Relaxed structures from a DFT study of O on P's site at the In core of the 30° Shockley partial in InP (F-43m)

They can include metastable forms and reference structures, such as a clean host or a free molecule. Learned potentials proposed many of the starting structures, and made any amorphous part.

The defect in the dipole's cell (In288OP287, charge -1), relaxed in r2SCAN:
576
Lattice="22.3452 -20.4671 0.9988 21.172 20.4671 -0.9253 0 0 16.707" pbc="T T T"
P 13.005 9.801 -0.418
In 27.557 7.212 -0.25
P 27.515 9.771 -0.253
In 29.911 10.635 -0.337
In 15.424 10.681 -0.299
P 15.436 13.247 -0.308
P 17.896 6.393 -0.232
P 25.148 6.371 -0.193
In 20.317 7.232 -0.194
P 20.283 9.786 -0.212
In 22.697 10.629 -0.203
P 22.695 13.186 -0.164
In 25.1 14.033 -0.196
In 17.866 14.065 -0.189
In 25.23 3.814 -0.133
P 17.94 16.624 -0.105
P 25.125 16.59 -0.112
In 20.364 17.477 -0.065
In 15.863 0.446 0.033
In 22.957 0.414 0.022
P 13.524 -0.477 0.14
In 28.006 -2.982 0.225
P 32.982 -3.736 0.343
In 13.547 -3.032 0.295
In 11.174 -6.567 0.489
In 32.953 -6.308 0.46
P 11.224 -4.05 0.497
P 8.736 -7.287 0.624
In 6.341 -3.009 0.742
In 35.442 -2.9 0.755
P 6.391 -0.444 0.877
In 4.056 0.469 1
P 42.923 -0.429 1.092
In 40.516 0.434 1.142
P 35.616 -0.35 1.171
P 4.408 3.003 1.251
In 6.859 3.835 1.307
P 6.923 6.391 1.42
P 9.975 -0.635 1.636
In 35.92 3.938 1.562
P 35.963 6.483 1.582
In 9.361 7.212 1.612
P 11.895 2.924 1.717
P 33.526 3.141 1.704
In 31.155 7.274 1.707
P 31.132 9.825 1.736
In 11.796 10.685 1.653
In 14.306 3.833 1.841
P 14.246 6.389 1.757
P 28.77 6.376 1.832
In 16.668 7.248 1.84
P 16.645 9.807 1.799
In 26.314 10.622 1.843
In 28.847 3.811 1.887
P 21.529 6.378 1.902
In 23.943 7.221 1.895
P 23.905 9.779 1.883
In 19.067 10.646 1.871
P 19.078 13.204 1.901
P 26.303 13.18 1.878
In 21.494 14.05 1.929
P 31.277 -0.453 1.999
P 19.19 2.978 1.951
P 26.441 2.966 1.959
In 21.606 3.823 1.969
P 21.551 16.609 2.021
In 23.963 17.468 2
P 24.195 -0.438 2.108
In 12.246 0.414 2.144
In 19.358 0.43 2.132
In 26.604 0.411 2.069
P 16.954 -0.422 2.183
P 19.533 -17.475 2.308
In 21.938 -16.617 2.258
P 22.008 -14.056 2.34
In 24.423 -13.208 2.344
In 21.997 -6.386 2.338
P 21.932 -3.831 2.261
P 29.242 -3.837 2.346
In 17.102 -2.976 2.298
In 24.349 -2.99 2.266
In 33.529 0.664 2.318
In 17.201 -13.177 2.41
P 17.202 -10.622 2.435
P 24.447 -10.648 2.372
In 19.611 -9.784 2.38
In 26.869 -9.803 2.413
P 19.584 -7.228 2.36
P 26.859 -7.245 2.38
In 29.285 -6.392 2.448
P 14.708 -3.843 2.41
In 31.671 -2.954 2.373
In 14.75 -6.401 2.451
In 9.959 -3.101 2.48
P 31.729 -10.681 2.554
In 12.372 -9.816 2.576
P 12.354 -7.264 2.615
P 34.161 -7.211 2.583
In 7.531 -6.44 2.721
In 36.593 -6.369 2.792
P 7.557 -3.886 2.78
In 7.819 0.429 2.808
P 36.639 -3.806 2.874
In 39.088 -2.999 3.001
P 2.955 -0.437 3.1
P 39.354 -0.448 3.231
In 0.559 0.436 3.155
In 36.957 0.384 3.298
P 8.134 2.929 3.38
P 37.097 2.967 3.586
In 10.592 3.729 3.743
P 10.585 6.311 3.724
In 34.769 7.286 3.69
In 32.384 3.986 3.821
P 32.345 6.517 3.81
In 13.002 7.22 3.827
P 13.004 9.791 3.761
In 29.928 10.649 3.838
P 17.889 6.38 3.939
In 27.566 7.226 3.923
P 27.526 9.786 3.922
In 15.428 10.652 3.884
P 15.445 13.214 3.898
P 15.531 2.973 3.966
P 30.042 2.964 3.976
In 17.959 3.824 4.022
In 25.233 3.817 4.042
P 25.158 6.375 3.981
In 20.31 7.228 3.983
P 20.283 9.787 3.96
In 22.698 10.636 3.972
P 22.707 13.197 4.008
In 17.87 14.051 3.998
In 25.117 14.05 3.979
In 30.14 0.383 4.128
P 22.826 2.972 4.065
P 17.929 16.608 4.101
P 25.18 16.614 4.061
In 20.348 17.466 4.123
P 27.746 -0.453 4.204
P 20.596 -0.431 4.207
In 15.667 0.429 4.235
In 22.996 0.42 4.191
P 23.129 -17.474 4.345
In 25.548 -16.613 4.346
In 20.721 -2.984 4.343
In 18.314 -16.624 4.403
P 25.629 -14.055 4.437
In 20.796 -13.206 4.434
P 23.208 -7.24 4.434
P 18.318 -3.834 4.379
P 25.569 -3.844 4.372
In 27.996 -2.997 4.411
P 13.226 -0.432 4.369
P 18.389 -14.059 4.482
In 28.054 -13.207 4.5
P 20.813 -10.645 4.466
P 28.092 -10.646 4.514
In 16 -9.792 4.535
In 23.228 -9.798 4.457
P 15.974 -7.239 4.524
In 18.377 -6.388 4.451
In 25.631 -6.4 4.457
P 32.988 -3.729 4.532
In 13.474 -2.984 4.477
P 13.598 -10.639 4.637
In 30.521 -9.792 4.623
P 30.534 -7.222 4.559
In 32.957 -6.31 4.646
In 11.111 -6.358 4.677
P 11.056 -3.765 4.691
P 8.732 -7.262 4.801
In 6.424 -3.002 4.91
In 35.455 -2.959 4.995
P 6.722 -0.44 4.999
In 4.27 0.425 5.141
In 33.609 0.646 5.125
P 42.866 -0.441 5.292
In 40.474 0.431 5.374
P 4.44 2.979 5.417
P 35.86 -0.464 5.474
In 6.879 3.815 5.465
P 6.931 6.377 5.583
In 35.954 3.887 5.697
P 35.977 6.441 5.755
In 9.363 7.207 5.782
In 11.794 10.678 5.831
P 11.842 2.886 5.923
P 33.567 3.096 5.876
P 14.231 6.359 5.937
In 31.145 7.289 5.92
P 31.128 9.836 5.923
In 14.276 3.797 6.028
In 28.829 3.821 6.047
P 28.762 6.384 6.011
In 16.659 7.22 6.015
P 16.647 9.778 5.977
In 19.066 10.633 6.047
In 26.311 10.615 6.019
P 19.197 2.98 6.125
P 26.429 2.966 6.139
In 21.612 3.823 6.145
P 21.53 6.378 6.076
In 23.944 7.218 6.069
P 23.901 9.775 6.058
P 19.085 13.191 6.082
P 26.294 13.172 6.059
In 21.498 14.048 6.103
P 31.489 -0.383 6.202
P 21.558 16.607 6.194
In 23.968 17.476 6.16
P 16.977 -0.431 6.281
P 24.169 -0.443 6.307
In 19.375 0.43 6.269
In 26.569 0.411 6.289
In 21.915 -16.617 6.437
P 21.923 -3.836 6.444
In 24.338 -2.995 6.443
P 19.506 -17.477 6.485
P 21.998 -14.058 6.518
In 24.411 -13.2 6.522
P 24.445 -10.642 6.548
P 19.579 -7.234 6.543
In 21.992 -6.392 6.518
P 14.709 -3.852 6.537
P 29.264 -3.816 6.521
In 17.102 -2.984 6.455
In 17.205 -13.191 6.586
P 17.201 -10.634 6.618
In 19.609 -9.791 6.56
In 26.868 -9.796 6.594
P 26.866 -7.237 6.556
In 14.755 -6.408 6.61
In 29.293 -6.378 6.629
In 31.695 -2.913 6.572
In 12.103 0.404 6.564
P 31.727 -10.687 6.729
In 12.371 -9.819 6.717
P 12.356 -7.27 6.706
P 34.157 -7.219 6.765
In 7.524 -6.457 6.91
In 9.921 -3.101 6.92
In 36.593 -6.399 6.998
P 7.524 -3.908 7
P 36.635 -3.844 7.103
In 39.072 -2.998 7.206
P 2.979 -0.427 7.197
In 7.674 0.444 7.231
In 0.574 0.432 7.294
P 39.309 -0.446 7.469
In 36.914 0.433 7.644
P 8.088 2.961 7.58
P 9.929 -0.627 7.742
P 37.096 2.997 7.778
In 10.559 3.743 7.939
P 10.574 6.318 7.902
In 34.765 7.275 7.857
P 13.005 9.781 7.935
In 32.384 3.882 7.983
P 32.361 6.442 7.978
In 12.996 7.215 8.002
In 29.91 10.631 8.026
P 15.558 2.978 8.14
P 30.014 2.989 8.147
P 17.894 6.393 8.12
In 27.556 7.211 8.109
P 20.28 9.786 8.141
P 27.513 9.77 8.102
In 15.433 10.629 8.061
In 22.694 10.629 8.149
P 15.46 13.181 8.081
P 22.821 2.967 8.247
In 17.973 3.842 8.195
In 25.232 3.812 8.228
P 25.147 6.369 8.162
In 20.315 7.231 8.158
P 22.692 13.186 8.188
In 17.874 14.047 8.174
In 25.098 14.032 8.156
P 25.123 16.589 8.24
In 30.234 0.442 8.265
P 17.943 16.603 8.283
In 20.362 17.469 8.303
P 20.55 -0.428 8.395
P 27.824 -0.435 8.361
In 15.862 0.446 8.386
In 22.963 0.413 8.386
P 23.129 -17.478 8.511
In 25.551 -16.619 8.504
P 25.567 -3.839 8.542
In 20.705 -2.981 8.521
P 13.523 -0.477 8.493
In 18.322 -16.627 8.598
P 25.627 -14.061 8.602
In 20.794 -13.208 8.616
P 20.814 -10.648 8.643
In 23.227 -9.799 8.635
P 23.211 -7.241 8.609
In 18.362 -6.387 8.629
In 25.63 -6.396 8.631
P 18.296 -3.829 8.559
In 13.546 -3.033 8.649
In 27.989 -2.986 8.573
P 18.39 -14.062 8.664
In 28.056 -13.224 8.667
P 28.089 -10.66 8.688
In 15.983 -9.794 8.711
P 15.953 -7.235 8.704
P 30.527 -7.231 8.736
P 32.976 -3.739 8.72
P 13.573 -10.63 8.809
In 30.516 -9.802 8.8
In 11.171 -6.565 8.845
In 32.95 -6.316 8.83
P 11.223 -4.049 8.851
P 8.734 -7.29 8.98
In 6.339 -3.01 9.094
In 35.443 -2.966 9.223
P 6.387 -0.446 9.228
In 4.05 0.464 9.349
P 42.915 -0.436 9.473
In 40.5 0.414 9.571
P 4.403 2.998 9.602
P 35.718 -0.441 9.729
In 6.854 3.829 9.659
P 6.918 6.383 9.773
In 35.939 3.872 9.897
P 35.97 6.431 9.927
P 9.973 -0.635 9.986
In 9.357 7.201 9.965
In 11.79 10.668 10.003
P 11.893 2.922 10.07
P 33.54 3.097 10.074
P 14.244 6.385 10.112
In 31.161 7.259 10.082
P 31.134 9.814 10.096
In 14.304 3.83 10.195
P 28.77 6.377 10.192
In 16.668 7.237 10.2
In 23.939 7.222 10.249
P 16.647 9.793 10.171
P 23.901 9.779 10.236
In 19.067 10.639 10.229
In 26.31 10.623 10.197
P 26.301 13.18 10.231
P 19.188 2.979 10.305
P 26.444 2.962 10.32
In 21.604 3.823 10.323
In 28.848 3.813 10.262
P 21.526 6.378 10.255
P 19.082 13.195 10.266
In 21.495 14.045 10.286
P 31.339 -0.462 10.388
P 21.557 16.603 10.381
In 23.966 17.466 10.355
P 16.951 -0.423 10.537
P 24.208 -0.437 10.471
In 12.243 0.412 10.496
In 19.355 0.43 10.486
In 26.625 0.407 10.452
In 21.923 -16.627 10.614
P 21.931 -3.833 10.614
In 24.347 -2.991 10.62
P 19.517 -17.49 10.672
P 21.998 -14.067 10.696
In 24.413 -13.216 10.697
P 24.437 -10.657 10.725
In 19.607 -9.792 10.733
P 26.845 -7.255 10.73
P 19.582 -7.235 10.712
In 21.995 -6.389 10.691
P 29.204 -3.848 10.686
In 17.102 -2.977 10.652
In 33.607 0.623 10.711
In 17.197 -13.195 10.762
P 17.2 -10.637 10.786
In 26.858 -9.812 10.766
In 14.749 -6.402 10.804
In 29.269 -6.404 10.803
P 14.707 -3.844 10.763
In 9.957 -3.1 10.834
In 31.631 -2.993 10.759
P 31.722 -10.696 10.908
In 12.372 -9.82 10.927
P 34.154 -7.238 10.937
P 12.353 -7.267 10.967
In 7.529 -6.439 11.075
P 7.555 -3.886 11.133
In 36.587 -6.396 11.159
In 7.819 0.429 11.159
P 36.605 -3.871 11.31
In 39.03 -3.037 11.376
P 2.966 -0.441 11.458
In 0.573 0.43 11.518
P 39.309 -0.48 11.661
P 8.134 2.928 11.732
In 36.917 0.361 11.971
P 37.102 2.968 11.955
In 34.774 7.269 12.03
In 10.592 3.728 12.097
P 10.584 6.309 12.078
P 13.003 9.789 12.116
In 32.42 3.925 12.217
P 32.36 6.469 12.17
In 13.001 7.221 12.182
In 29.927 10.65 12.19
P 15.529 2.973 12.321
P 30.055 2.956 12.338
P 17.887 6.379 12.301
P 25.155 6.377 12.335
In 20.308 7.227 12.338
In 27.563 7.229 12.279
P 20.283 9.784 12.319
P 27.525 9.788 12.276
In 22.697 10.634 12.328
In 15.424 10.656 12.251
P 15.442 13.213 12.269
In 25.118 14.049 12.333
P 22.824 2.971 12.418
In 17.957 3.823 12.378
In 25.231 3.818 12.397
P 22.709 13.194 12.365
In 17.865 14.052 12.357
P 25.185 16.612 12.416
In 22.993 0.419 12.543
In 30.23 0.382 12.53
P 17.926 16.605 12.463
In 20.342 17.459 12.477
P 20.593 -0.433 12.56
P 27.809 -0.445 12.573
In 15.664 0.429 12.588
P 23.126 -17.479 12.698
In 25.544 -16.619 12.698
P 18.319 -3.836 12.733
P 25.567 -3.843 12.727
In 20.723 -2.985 12.697
P 13.223 -0.432 12.722
In 18.312 -16.624 12.769
P 18.388 -14.058 12.839
P 25.621 -14.064 12.789
In 20.793 -13.206 12.791
P 20.811 -10.645 12.82
In 23.225 -9.798 12.811
P 23.207 -7.24 12.787
In 18.377 -6.391 12.803
In 25.629 -6.399 12.811
P 32.938 -3.8 12.842
In 13.473 -2.984 12.83
In 27.993 -2.996 12.766
In 28.044 -13.221 12.853
P 28.074 -10.665 12.866
In 15.998 -9.797 12.885
P 30.5 -7.261 12.906
P 15.973 -7.243 12.875
P 13.598 -10.652 12.981
In 30.501 -9.818 12.975
In 11.11 -6.358 13.028
In 32.915 -6.337 12.985
P 11.055 -3.765 13.044
P 8.731 -7.261 13.153
In 35.29 -2.498 13.192
In 6.427 -3.001 13.263
P 6.733 -0.441 13.354
In 4.285 0.426 13.493
In 33.939 0.446 13.512
P 42.886 -0.448 13.654
In 40.501 0.428 13.74
P 4.445 2.98 13.769
In 6.882 3.817 13.818
P 6.934 6.378 13.936
O 36.077 0.404 13.961
In 35.938 3.898 14.048
P 35.972 6.457 14.106
In 9.366 7.212 14.135
P 33.602 2.975 14.243
In 11.798 10.698 14.181
P 11.842 2.889 14.278
P 14.231 6.364 14.294
In 31.151 7.284 14.261
P 16.645 9.787 14.343
P 31.13 9.832 14.27
In 14.275 3.801 14.384
In 28.832 3.82 14.4
P 21.529 6.378 14.43
P 28.764 6.384 14.361
In 16.657 7.228 14.376
In 23.943 7.219 14.422
P 23.902 9.776 14.412
In 19.066 10.635 14.404
In 26.311 10.617 14.373
P 19.086 13.192 14.438
P 26.296 13.173 14.413
P 19.195 2.979 14.479
P 26.431 2.965 14.49
In 21.61 3.823 14.497
In 21.498 14.046 14.458
P 21.564 16.605 14.544
In 23.973 17.475 14.513
P 16.974 -0.432 14.634
P 31.63 -0.39 14.573
In 19.371 0.429 14.621
In 26.57 0.408 14.627
P 24.17 -0.443 14.655
P 19.516 -17.473 14.845
In 21.921 -16.613 14.791
P 21.928 -3.834 14.8
In 17.102 -2.984 14.808
In 24.344 -2.994 14.801
P 22.002 -14.053 14.873
In 17.2 -13.181 14.937
In 24.414 -13.198 14.875
P 24.444 -10.641 14.902
In 19.61 -9.786 14.913
In 26.866 -9.797 14.946
P 19.581 -7.229 14.897
P 26.861 -7.238 14.911
In 21.995 -6.389 14.872
P 14.709 -3.853 14.889
P 29.256 -3.822 14.875
In 31.693 -2.935 14.873
In 12.104 0.406 14.919
P 17.202 -10.625 14.97
In 14.756 -6.408 14.961
In 29.289 -6.383 14.975
P 31.732 -10.684 15.08
In 12.373 -9.823 15.062
P 12.357 -7.272 15.055
P 34.157 -7.201 15.103
In 7.524 -6.455 15.262
In 36.565 -6.266 15.304
P 36.571 -3.699 15.306
In 9.923 -3.1 15.274
P 7.525 -3.906 15.354
In 39.016 -2.983 15.538
P 3.002 -0.429 15.55
In 0.605 0.437 15.639
In 7.678 0.447 15.587
P 39.239 -0.417 15.785
In 36.901 0.636 15.865
P 8.091 2.966 15.935
P 9.931 -0.627 16.099
P 37.123 3.148 16.162
In 34.759 7.291 16.202
In 10.562 3.75 16.294
In 32.401 3.878 16.286
P 10.578 6.327 16.257
P 32.36 6.441 16.32
In 12.999 7.231 16.357
P 15.559 2.979 16.494
P 30.026 2.983 16.488
In 17.973 3.842 16.549
In 30.238 0.428 16.554
P 22.82 2.968 16.598
P 20.547 -0.428 16.745
P 27.822 -0.435 16.696
P 23.14 -17.473 16.862
In 25.56 -16.613 16.857
P 18.296 -3.827 16.912
P 25.58 -3.834 16.903
In 20.706 -2.98 16.875
In 18.359 -16.567 16.951
P 25.634 -14.056 16.955
P 18.408 -14.014 17.016
In 20.813 -13.182 16.969
In 28.062 -13.219 17.019
P 28.093 -10.655 17.04
P 20.824 -10.627 16.997
In 23.237 -9.787 16.99
P 23.217 -7.231 16.965
In 18.363 -6.384 16.983
In 25.637 -6.39 16.987
In 15.983 -9.788 17.064
In 30.521 -9.796 17.148
P 15.954 -7.23 17.057
P 30.531 -7.226 17.086
P 13.572 -10.617 17.162
